When V<sub>5</sub>Sb<sub>4</sub> (I4/m) is calculated with DFT (r2SCAN), the magnetic moment on the antimony atom is -0.13 μB.
When Li<sub>2</sub>SrCoO<sub>4</sub> (I-42m) is calculated with r²SCAN+U, the magnetic moment on the cobalt atom is 3.02 μB and the magnetic moment on the oxygen atom is 0.36 μB.
We ran r²SCAN+rVV10 on C<sub>7</sub>H<sub>17</sub>EuO<sub>11</sub> (P-1) and found that its magnetic moment on the europium atom is 5.96 μB.
When Rb3NpF7 (Cm) is calculated with r²SCAN+U, the magnetic moment on the neptunium atom is 2.60 μB.
When Co<sub>4</sub>GaS<sub>8</sub> (F-43m) is calculated with DFT (r2SCAN), the magnetic moment on the cobalt atom is 0.12 μB.
We ran DFT (r2SCAN) on NiPt<sub>3</sub>Ga (Cmcm) and found that its magnetic moment on the nickel atom is 0.88 μB.
When Ni9PtGe2 (P4/mmm) is calculated with DFT (r2SCAN), the magnetic moment on the platinum atom is 0.34 μB.
When YbNi<sub>2</sub> (Fd-3m) is calculated with DFT (r2SCAN), the magnetic moment on the ytterbium atom is 0.20 μB and the magnetic moment on the nickel atom is 0.27 μB.